First-principles data

Calculations on ordered BaSe$_{0.75}$S$_{0.25}$ (Pm-3m) with PBEsol+D3 yield an average electron effective mass of 0.38 m₀.
With DFT (r2SCAN), we obtain for ordered AlP$_{0.25}$As$_{0.5}$Sb$_{0.25}$ (P3m1) (remark: doubtful) an average electron effective mass of 0.34 m₀.
With DFT (LDA), we obtain for a 2D slab of 1T-tin disulfide (2 layers) an average electron effective mass of 0.37 m₀.
Calculations on Al2PAs (Cm) with DFT (r2SCAN) (remark: doubtful) yield an average electron effective mass of 0.32 m₀.